Calculated properties

Ce2OS2 [P2_1/c]
functional: DFT-r2SCAN
density ρ: 5.45 g cm⁻³
E_compound − E_competing phases: -9 meV/atom
cohesive energy per atom: 6.25 eV atom⁻¹

Ba2(CN2)F2 [P-3m1]
functional: DFT-r2SCAN
density ρ: 4.15 g cm⁻³
E_compound − E_competing phases: 6 meV/atom
cohesive energy per atom: 5.61 eV atom⁻¹

HfIrZn [Cmcm]
functional: DFT-r2SCAN
density ρ: 14.43 g cm⁻³
E_compound − E_competing phases: -95 meV/atom
cohesive energy per atom: 5.81 eV atom⁻¹
electronic DOS g(E_F): 0.34 per eV per atom

SrO3 [Aea2]
functional: DFT-r2SCAN
density ρ: 3.95 g cm⁻³
E_compound − E_competing phases: 71 meV/atom
cohesive energy per atom: 4.09 eV atom⁻¹

HgBeS2 [Pna21]
functional: r2SCAN+rVV10
density ρ: 5.97 g cm⁻³
E_compound − E_competing phases: 41 meV/atom
cohesive energy per atom: 3.39 eV atom⁻¹

Ti2TaC2 [C2/c]
functional: DFT-r2SCAN
density ρ: 8.02 g cm⁻³
E_compound − E_competing phases: 71 meV/atom
cohesive energy per atom: 7.32 eV atom⁻¹
electronic DOS g(E_F): 0.40 per eV per atom

olivine-type Mg2GeSe4
functional: DFT-r2SCAN
density ρ: 4.33 g cm⁻³
E_compound − E_competing phases: -14 meV/atom
cohesive energy per atom: 3.48 eV atom⁻¹

Be2PN3 [Cmc21]
functional: r2SCAN+rVV10
density ρ: 3.24 g cm⁻³
E_compound − E_competing phases: -170 meV/atom
cohesive energy per atom: 5.51 eV atom⁻¹